First-principles data

PBEsol predicts that the (0 0 1) facet of monoclinic AgAs$_2$ (No. 14) (slab thickness = 3.9 Å) has a specific surface energy of 0.57 J m-2.

HSE06+D3(BJ) predicts that a sheet of NpSeO5 (P21/m) (1 layer) (remark: doubtful: the result may owe much to the strain of another method's geometry) has a calculated band-gap energy of 3.39 eV.

r²SCAN gives the neutral Ru$_\text{Ir}$ defect in tetragonal SrRuIrGa$_2$ (No. 119) (pure-element reservoirs, 25-atom supercell) an E$_{form}$ of 1.12 eV.

r²SCAN gives the (10$\bar{1}$0) facet of rhombohedral Fe$_2$PtNi (No. 166) (slab thickness = 6.0 Å) a D(E) averaged from about 0.2 eV below to about 0.2 eV above E$_F$ of 0.814 states/eV per atom, a spin polarisation near the Fermi level of -62.19 % and a maximum spin magnetic moment on a single atom of 3.193 Bohr magnetons.